AM05 gives BaSrTiTe2Se2 (space group P21) (remark: doubtful: it includes the strain energy of another functional's geometry) a mixing energy relative to BaSrTiSe$_{4}$ and BaSrTiTe$_{4}$ in the P21/m structure of 5.818 meV per atom.